At the DFT-r2SCAN level, an O atom (bonded to 2 In and 1 Zn; 3.11 Å from the defect) at an O vacancy with two H 2.1 and 4.1 Å away (charge +2; as one H on metal and a hydroxyl; the missing O was bonded to 1 In and 2 Ga; the metals nearest to the vacant site are Ga at 2.4 Å, In at 2.5 Å, Ga at 2.6 Å, In at 3.2 Å and In at 3.3 Å) in amorphous In-Ga-Zn oxide (In:Ga:Zn = 3:2:1) (remark: not checked against measurements; a learned potential made the glass; without the cell's charged background, about 0.2 eV higher per unit of positive charge; with the core hole its sign may differ) shows an initial-state contribution to the O 1s binding energy shift from the average over O atoms in the defect-free film of -0.43 eV and an initial-state O 1s core-level binding energy shift relative to the same atom in the defect-free structure of 0.09 eV. According to DFT-r2SCAN, an O atom (bonded to 2 Ga and 1 Zn; 2.87 Å from the defect) at interstitial H (charge -1; as H on metal; nearest metals Zn at 1.6 Å, Ga at 1.9 Å, Ga at 2.9 Å, Ga at 2.9 Å and Ga at 3.0 Å) in amorphous Ga-Zn oxide (Ga:Zn = 2:1) (remark: not checked against measurements; a learned potential made the glass; usually not the lowest form at this charge; without the cell's charged background, about 0.2 eV higher per unit of positive charge; with the core hole its sign may differ) has an initial-state contribution to the O 1s binding energy shift from the average over O atoms in the defect-free film of -0.45 eV and an initial-state O 1s core-level binding energy shift relative to the same atom in the defect-free structure of -0.31 eV. At the DFT-r2SCAN level, an O atom (bonded to 2 In and 1 Ga; 3.01 Å from the defect) at interstitial H (charge +1; as a hydroxyl; nearest metals Ga at 2.4 Å, Ga at 2.6 Å, In at 2.6 Å, Zn at 2.8 Å and In at 3.3 Å) in amorphous In-Ga-Zn oxide (In:Ga:Zn = 1:4:1) (remark: not checked against measurements; a learned potential made the glass; includes a lasting rearrangement of the glass; without the cell's charged background, about 0.2 eV higher per unit of positive charge; with the core hole its sign may differ) shows an initial-state contribution to the O 1s binding energy shift from the average over O atoms in the defect-free film of 0.11 eV and an initial-state O 1s core-level binding energy shift relative to the same atom in the defect-free structure of -0.01 eV. At the DFT-r2SCAN level, an O atom (bonded to 1 In and 2 Ga; 2.61 Å from the defect) at interstitial H (charge -1; as H on metal; nearest metals Ga at 1.7 Å, In at 2.1 Å, Ga at 2.5 Å, Ga at 3.1 Å and Ga at 3.4 Å) in amorphous In-Ga oxide (In:Ga = 1:2) (remark: not checked against measurements; a learned potential made the glass; usually not the lowest form at this charge; without the cell's charged background, about 0.2 eV higher per unit of positive charge; with the core hole its sign may differ) shows an initial-state contribution to the O 1s binding energy shift from the average over O atoms in the defect-free film of 0.05 eV and an initial-state O 1s core-level binding energy shift relative to the same atom in the defect-free structure of -0.17 eV. According to DFT-r2SCAN, an O atom (bonded to 3 Ga; 2.98 Å from the defect) at an O vacancy (charge +2; the missing O was bonded to 2 Ga; nearest metals Ga at 2.7 Å, Ga at 2.7 Å, Ga at 2.9 Å, Ga at 2.9 Å and Ga at 3.4 Å) in amorphous indium-gallium oxide (1:5 In:Ga) (remark: not checked against measurements; a learned potential made the glass; includes a lasting rearrangement of the glass; without the cell's charged background, about 0.2 eV higher per unit of positive charge; with the core hole its sign may differ) has an initial-state contribution to the O 1s binding energy shift from the average over O atoms in the defect-free film of -0.11 eV and an initial-state O 1s core-level binding energy shift relative to the same atom in the defect-free structure of -0.41 eV. At the DFT-r2SCAN level, an O atom (bonded to 2 Ga and 1 Zn; 2.90 Å from the defect) at an O vacancy holding two H (charge +2; as one H on metal and a hydroxyl; the missing O was bonded to 2 Ga and 1 Zn; nearest metals Ga at 1.8 Å, Ga at 1.9 Å, Zn at 2.6 Å, Zn at 3.2 Å and Ga at 3.4 Å) in amorphous In-Ga-Zn oxide (In:Ga:Zn = 1:3:6) (remark: not checked against measurements; a learned potential made the glass; without the cell's charged background, about 0.2 eV higher per unit of positive charge; with the core hole its sign may differ) shows an initial-state contribution to the O 1s binding energy shift from the average over O atoms in the defect-free film of 0.00 eV and an initial-state O 1s core-level binding energy shift relative to the same atom in the defect-free structure of 0.08 eV. According to DFT-r2SCAN, an O atom (bonded to 2 In and 2 Ga; to 2 In and 1 Ga without the defect; 3.44 Å from the defect) at interstitial H (charge +1; as a hydroxyl; nearest metals Zn at 2.3 Å, In at 2.6 Å, In at 2.6 Å, In at 2.6 Å and In at 3.0 Å) in amorphous oxide with a metal composition of In:Ga:Zn = 3:1:1 (remark: not checked against measurements; a learned potential made the glass; the structure isn't a minimum in HSE06; includes a lasting rearrangement of the glass; without the cell's charged background, about 0.2 eV higher per unit of positive charge; with the core hole its sign may differ) has an initial-state contribution to the O 1s binding energy shift from the average over O atoms in the defect-free film of 0.22 eV and an initial-state O 1s core-level binding energy shift relative to the same atom in the defect-free structure of -0.31 eV. According to DFT-r2SCAN, an O atom (bonded to 2 In and 2 Zn; 3.67 Å from the defect) at an O vacancy holding one H (charge +1; as H on metal; the missing O was bonded to 3 In and 1 Zn; nearest metals In at 2.3 Å, In at 2.4 Å, In at 2.4 Å, Zn at 2.7 Å and In at 2.9 Å) in amorphous indium-zinc oxide (2:1 In:Zn) (remark: not checked against measurements; a learned potential made the glass; the structure isn't a minimum in HSE06; includes a lasting rearrangement of the glass; without the cell's charged background, about 0.2 eV higher per unit of positive charge; with the core hole its sign may differ) has an initial-state contribution to the O 1s binding energy shift from the average over O atoms in the defect-free film of 0.23 eV and an initial-state O 1s core-level binding energy shift relative to the same atom in the defect-free structure of -0.04 eV. At the DFT-r2SCAN level, an O atom (bonded to 1 In and 2 Ga; 3.43 Å from the defect) at an O vacancy holding one H (charge +1; as H on metal; the missing O was bonded to 1 In and 2 Ga; nearest metals In at 1.6 Å, Ga at 1.9 Å, Ga at 3.2 Å, In at 3.2 Å and Ga at 3.3 Å) in amorphous indium-gallium oxide (2:1 In:Ga) (remark: not checked against measurements; a learned potential made the glass; includes a lasting rearrangement of the glass; without the cell's charged background, about 0.2 eV higher per unit of positive charge; with the core hole its sign may differ) shows an initial-state contribution to the O 1s binding energy shift from the average over O atoms in the defect-free film of -0.46 eV and an initial-state O 1s core-level binding energy shift relative to the same atom in the defect-free structure of 0.05 eV. At the DFT-r2SCAN level, an O atom (bonded to 2 In and 1 Ga; 3.22 Å from the defect) at an O vacancy holding one H (charge -1; as H on metal; the missing O was bonded to 3 In and 1 Ga; nearest metals In at 2.1 Å, In at 2.2 Å, Ga at 2.5 Å, In at 2.7 Å and In at 3.6 Å) in amorphous indium-gallium oxide (3:1 In:Ga) (remark: not checked against measurements; a learned potential made the glass; it may ionize in a larger cell; metals trap two of the electrons, and in HSE06 such forms are almost never as stable as charge +1; without the cell's charged background, about 0.2 eV higher per unit of positive charge; with the core hole its sign may differ) shows an initial-state contribution to the O 1s binding energy shift from the average over O atoms in the defect-free film of -0.13 eV and an initial-state O 1s core-level binding energy shift relative to the same atom in the defect-free structure of 0.02 eV. At the DFT-r2SCAN level, an O atom (bonded to 1 Ga and 3 Zn; 2.70 Å from the defect) at interstitial H (charge -1; as H on metal; nearest metals Zn at 1.6 Å, Zn at 2.0 Å, Zn at 2.7 Å, Zn at 2.9 Å and Zn at 3.0 Å) in amorphous Ga-Zn oxide (Ga:Zn = 1:2) (remark: not checked against measurements; a learned potential made the glass; usually not the lowest form at this charge; includes a lasting rearrangement of the glass; without the cell's charged background, about 0.2 eV higher per unit of positive charge; with the core hole its sign may differ) shows an initial-state contribution to the O 1s binding energy shift from the average over O atoms in the defect-free film of 0.17 eV and an initial-state O 1s core-level binding energy shift relative to the same atom in the defect-free structure of -0.14 eV. At the DFT-r2SCAN level, an O atom (bonded to 1 In and 3 Zn; 3.03 Å from the defect) at two interstitial H from a split H2 (charge 0; as one H on metal and a hydroxyl; the metals nearest to either H are Zn at 1.6 Å, Zn at 2.4 Å, Zn at 2.4 Å, Zn at 2.5 Å and In at 2.6 Å) in amorphous indium-zinc oxide (1:2 In:Zn) (remark: not checked against measurements; a learned potential made the glass; with the core hole its sign may differ) shows an initial-state contribution to the O 1s binding energy shift from the average over O atoms in the defect-free film of -0.17 eV and an initial-state O 1s core-level binding energy shift relative to the same atom in the defect-free structure of -0.04 eV.